orthorhombic Ti-Au-Zn-Al compound TiAuZnAl [Pmmm] | HSE06 | formation energy -0.38 eV per atom
BaMg2P2O8 [R-3] | PET-OMat-S+D3(BJ) (machine-learned potential) | bulk modulus 79 GPa
cubic cobalt nickel silicide CoNi3Si8 [Pm-3m], -2.25% uniaxial strain along [110] | r2SCAN | density of states within about 0.4 eV of the Fermi level 0.138 states/eV per atom | energy relative to the unstrained cell 4.289 meV/atom | uniaxial stress, positive in tension -5.118 GPa
rhombohedral HfSeH2 [R3m], -2.25% biaxial strain in the (0001) plane, other dimensions held | rev-vdW-DF2 | energy relative to the unstrained cell 12.80 meV/atom | mean in-plane stress, positive in tension -8.176 GPa